[DFT-HSE06] (100) Ag₁₃In₂ surface (space group #2), 9.9 Å thick film: DOS within ~0.2 eV of EF = 0.239 states/eV per atom
[DFT-PBEsol] (100) Ni₅O₈ surface (space group #12), 13.5 Å thick film (remark: not the ground state): DOS within ~0.2 eV of EF = 0.359 states/eV per atom, spin polarisation of the electronic states near the Fermi level = -43.32 %, maximum site-projected spin moment = 1.153 μ_B
[DFT-HSE06] Y₃Cu₂Zn₄, (001) surface slab, with a thickness of about 8 Å, orientation given in the ordered crystal's own axes: WF = 3.5 eV
[DFT-HSE06] MnFe₃CoPd₂Ni (space group #12) (remark: doubtful: it includes the strain energy of another functional's geometry): mixing enthalpy with respect to I4/mmm Fe₄CoPd₂Ni and I4/mmm Mn₄CoPd₂Ni = 48.02 meV/atom
[DFT-HSE06] namansilite (NaMnSi₂O₆), Sn_Mn center, substitution level 1/4: ΔE_sub = 0.5 eV
[DFT-HSE06] TaMoAs₂ (space group #164): DOS within ~0.2 eV of EF = 0.355 states/eV per atom, ⟨vF⟩ = 5.367 10⁵ m/s
[DFT-PBEsol] Ga4AlPSb4 (space group R3m), (11-20) surface, 6.4 Å film: conduction band minimum below the vacuum level = 4.8 eV
[r2SCAN+D3(BJ)] ScGe₃ (space group #63), Nᵢ[0] center, 32-atom simulation cell, Sc-rich chemical potentials (remark: doubtful: it includes the strain energy of another functional's geometry): formation enthalpy = 0.5 eV
[DFT-PBEsol] AuCu₂Sn₃ (space group #148): DOS within ~0.4 eV of EF = 0.327 states/eV per atom
[DFT-r2SCAN] CaMnF₆ (space group #149), Arᵢ[0] center, periodic cell with 24 atoms: total magnetic moment per cell = 9 μ_B, maximum site-projected spin moment = 2.551 μ_B
[DFT-HSE06] VMoNi₁₄ (space group #44): computed Eg = 0.0 eV
[DFT-PBEsol] Np₂Pt₂In (space group #127) (remark: not the ground state): volume = 21 Å³ per atom
[DFT-r2SCAN] (100) LaPt surface (space group #63), 3.9 Å thick film: average nearest-neighbour interatomic distance = 2.828 Å, slab thickness between the outermost nuclei = 2.508 Å, minimum nearest-neighbour distance = 2.828 Å
[vdW-DF2] CuZnOS (space group P3m1), (11-20) surface, 8.3 Å film (remark: doubtful: it includes the strain energy of another functional's geometry): surface energy γ = 0.4 J m-2
[PET-OMAD-S (machine-learned potential)] (110) YSc₂Cu surface (space group #63), 4.2 Å thick film: surface energy γ = 1.3 J m-2
[DFT (LDA)] H4MnAs3NS6 (space group R3), P substituting for N, 1 in 4: total magnetic moment per cell = 20 μ_B, maximum site-projected spin moment = 4.623 μ_B